Crystal & Space group & Case & Method & Shortest distance between the two Se atoms [Å] \\
\hline
As$_{16}$Li$_{18}$Se$_2$Th$_9$ & C2/m & closely spaced impurity pair & r²SCAN & 4.255 \\